Calculated properties

* pyrite-type cadmium peroxide (5 1 1): r2SCAN (remark: may be polar) specific surface energy 0.8 J m-2
* C6 Nb1 Zr5 (C2/m), neutral C vacancy defect: r²SCAN with the RPA's correction vacancy formation energy for the most electronegative species with RPA correction 1.17 eV
* O32 Pd1 Zr15 (P1): HSE06 calculated energy gap 3.5 eV
* monoclinic InGaO3 (C2/m): r2SCAN shear modulus of elasticity 61 GPa, modulus of elasticity 163 GPa
* Ca3 Ni8 Y1 (R3m): LDA bulk modulus B 125 GPa
* Ti3P-type Nb3Si (P42/n): r2SCAN calculated energy gap 0.0 eV [expt.: band gap 0 eV (Ti3P type, a metal, no gap)]
* Ba2V3O9 (P21): HSE06 (on a learned potential's structures, which DFT didn't relax again where its forces were small, with any size correction from that potential's own relaxations, and in HSE06's lattice) (remark: here with no correction for the supercell's size) HSE06 migration barrier of interstitial Cu along the lowest-energy path 0.372 eV
* Th2CH2 (P-3m1): r2SCAN crystallographic density Dx 9.98 g/cm3, decomposition energy (negative if stable) -113 meV atom⁻¹, crystal binding energy relative to isolated atoms 5.47 eV per atom, density of states at the Fermi energy 0.22 per eV per atom
* BaHCl3 (P21/c): r²SCAN+rVV10 shear modulus of elasticity 9 GPa, modulus of elasticity 23 GPa
* Mg8Hg7GeO16 (C2/m): B3LYP calculated E_gap with SO coupling 1.33 eV, crystallographic density Dx 7.26 g/cm3, decomposition energy (negative if stable) 174 meV atom⁻¹
* Ba2 Li6 Mg1 (2 0 1) (C2/m): r²SCAN+rVV10 specific surface energy 0.5 J m-2
* Fe1 Ge1 V2 (2 1 1) (Ama2): r2SCAN specific surface energy 2.2 J m-2